Computed values

bare Au(111), ordered monolayer of the phosphonic acid C18H39O3P (R-PO(OH)2 → RPO3H* + ½ H2, R = octadecyl), 3.43 molecules per nm², 1 per cell
functional: r²SCAN+rVV10 on rev-vdW-DF2 geometries
remark: not checked against measurements; without the herringbone reconstruction
reaction energy per molecule (from the uncoated surface and the gas, negative if favourable): -1.96 eV
work function of the uncoated surface: 5.26 eV

bare Ru(0001), ordered monolayer of the alcohol C18H38O (R-OH → RO* + ½ H2, R = octadecyl), 4.54 molecules per nm², 2 per cell
functional: rev-vdW-DF2
remark: not checked against measurements
reaction energy per molecule (from the uncoated surface and the gas, negative if favourable): -2.22 eV
reaction energy per area (from the uncoated surface and the gas, negative if favourable): -10.1 eV/nm²
work function of the uncoated surface: 5.37 eV

β-Si$_{3}$N$_{4}$(0001) substrate with 6.0 OH sites/nm² and 6.0 NH sites/nm², ordered monolayer of the aminosilane C16H21NSi (O-H* + R-SiMe2(NMe2) → O-SiMe2R* + HNMe2, R = biphenyl-4-yl), 2 molecules per nm², 1 per cell
functional: BEEF-vdW on rev-vdW-DF2 geometries
remark: not checked against measurements
reaction energy per molecule (from the uncoated surface and the gas, negative if favourable): -1.34 eV

hydroxylated α-Al$_{2}$O$_{3}$(0001) surface with 15.3 bridging OH groups per nm², ordered monolayer of the silanetriol C11H26O4Si (O-H* + R-Si(OH)3 → O-Si(OH)2R* + H2O, R = 11-hydroxyundecyl), 3.41 molecules per nm², 2 per cell
functional: r²SCAN+rVV10 on rev-vdW-DF2 geometries
remark: not checked against measurements; the silanes aren't cross-linked
reaction energy per molecule (from the uncoated surface and the gas, negative if favourable): -1.29 eV

clean (111) facet of Cu$_{2}$O, ordered monolayer of the alcohol C4H10O (R-OH → RO* + H*, R = butyl, H* on a surface anion), 3.23 molecules per nm², 1 per cell
functional: optB88-vdW on rev-vdW-DF2 geometries
remark: not checked against measurements; a non-stoichiometric surface may be more stable; protons moved, so the layer isn't quite the equation's product; includes a rearrangement of the surface
reaction energy per molecule (from the uncoated surface and the gas, negative if favourable): -1.66 eV

(110) face of bare molybdenum, ordered monolayer of the alkyne C6H10 (R-C≡CH → RCC* + ½ H2, R = butyl), 3.58 molecules per nm², 1 per cell
functional: rev-vdW-DF2
remark: not checked against measurements
reaction energy per molecule (from the uncoated surface and the gas, negative if favourable): -3.75 eV
reaction energy per area (from the uncoated surface and the gas, negative if favourable): -13.4 eV/nm²
work function of the uncoated surface: 4.86 eV

bare monoclinic WO3(001), ordered monolayer of the thiol C11H22S (R-SH → RS* + H*, R = undec-10-enyl, H* on a surface anion), 3.69 molecules per nm², 2 per cell
functional: optB88-vdW on rev-vdW-DF2 geometries
remark: not checked against measurements; protons moved, so the layer isn't quite the equation's product
reaction energy per molecule (from the uncoated surface and the gas, negative if favourable): -2.15 eV

bare TiN(100), ordered monolayer of the phosphonic acid C10H6F17O3P (R-PO(OH)2 → RPO3* + H2, R = 1H,1H,2H,2H-perfluorodecyl), 3.2 molecules per nm², 2 per cell
functional: rev-vdW-DF2
remark: not checked against measurements
reaction energy per molecule (from the uncoated surface and the gas, negative if favourable): -3.74 eV
reaction energy per area (from the uncoated surface and the gas, negative if favourable): -12.0 eV/nm²
work function of the uncoated surface: 3.18 eV

(100) face of bare copper, ordered monolayer of the phosphonic acid C2H7O3P (R-PO(OH)2 → RPO3H* + ½ H2, R = ethyl), 5.26 molecules per nm², 2 per cell
functional: r²SCAN+rVV10 on rev-vdW-DF2 geometries
remark: not checked against measurements; a proton has passed between the heads, so the equation gives their average form
reaction energy per molecule (from the uncoated surface and the gas, negative if favourable): -2.10 eV

pristine (101) face of TiO$_{2}$ in the anatase structure, ordered monolayer of the phosphonic acid C12H11O3P (R-PO(OH)2 → RPO3H* + H*, R = biphenyl-4-yl, H* on a surface anion), 2.58 molecules per nm², 1 per cell
functional: r²SCAN+rVV10 on rev-vdW-DF2 geometries
remark: not checked against measurements
reaction energy per molecule (from the uncoated surface and the gas, negative if favourable): -2.99 eV

(0001) face of bare cobalt, ordered monolayer of the alkyne C14H26 (R-C≡CH → RCC* + ½ H2, R = dodecyl), 4.76 molecules per nm², 1 per cell
functional: r²SCAN+rVV10 on rev-vdW-DF2 geometries
remark: not checked against measurements
reaction energy per molecule (from the uncoated surface and the gas, negative if favourable): -2.90 eV
work function of the uncoated surface: 5.09 eV

bare m-HfO$_{2}$(001) surface, ordered monolayer of the phosphonic acid C11H25O3P (R-PO(OH)2 → RPO3H* + H*, R = undecyl, H* on a surface anion), 3.79 molecules per nm², 1 per cell
functional: rev-vdW-DF2
remark: not checked against measurements; includes a rearrangement of the surface
reaction energy per molecule (from the uncoated surface and the gas, negative if favourable): -4.26 eV
reaction energy per area (from the uncoated surface and the gas, negative if favourable): -16.1 eV/nm²

α-quartz SiO2(0001) with 9.7 geminal silanols per nm², ordered monolayer of the silanetriol C6H7F9O3Si (O-H* + R-Si(OH)3 → O-Si(OH)2R* + H2O, R = 1H,1H,2H,2H-perfluorohexyl), 2.44 molecules per nm², 1 per cell
functional: BEEF-vdW on rev-vdW-DF2 geometries
remark: not checked against measurements; the silanes aren't cross-linked
reaction energy per molecule (from the uncoated surface and the gas, negative if favourable): -0.72 eV

(110) face of bare tungsten, ordered monolayer of the thiol C6H5F9S (R-SH → RS* + ½ H2, R = 1H,1H,2H,2H-perfluorohexyl), 2.36 molecules per nm², 1 per cell
functional: BEEF-vdW on rev-vdW-DF2 geometries
remark: not checked against measurements
reaction energy per molecule (from the uncoated surface and the gas, negative if favourable): -2.58 eV
work function of the uncoated surface: 5.06 eV

(110) face of bare tantalum, ordered monolayer of the carboxylic acid C13H26O2 (R-COOH → RCOO* + ½ H2, R = dodecyl), 5.21 molecules per nm², 2 per cell
functional: r²SCAN+rVV10 on rev-vdW-DF2 geometries
remark: not checked against measurements; a carboxylate has bent over, and binds through its carbon too
reaction energy per molecule (from the uncoated surface and the gas, negative if favourable): -3.81 eV

bare rutile SnO2(110), ordered monolayer of the thiol C4H10S (R-SH → RS* + H*, R = butyl, H* on a surface anion), 3.11 molecules per nm², 2 per cell
functional: BEEF-vdW on rev-vdW-DF2 geometries
remark: not checked against measurements; sensitive to the slab's thickness
reaction energy per molecule (from the uncoated surface and the gas, negative if favourable): -1.67 eV